First-principles data

- tetragonal Cs₂PaBr₅Cl (No. 107): r²SCAN+rVV10 electron mass (in the ab plane) 6.5 m_e, electron mass (along c) 13 m_e
- tetragonal ZnAl₂S₄ (No. 82): DFT (r2SCAN) electron mass (in the ab plane) 0.38 m_e, electron mass (along c) 0.87 m_e
- monoclinic BiPdScSe₃ (No. 11): r²SCAN+rVV10 electron mass (at 18° from a) 0.28 m_e, electron mass (along b) 0.91 m_e, electron mass (at 18° from the normal to the ab plane) 1.9 m_e
- monoclinic K₂PmDyS₄ (No. 10): r²SCAN+rVV10 electron mass (along b) 0.51 m_e, electron mass (at 2° from a) 0.54 m_e, electron mass (at 2° from the normal to the ab plane) 0.77 m_e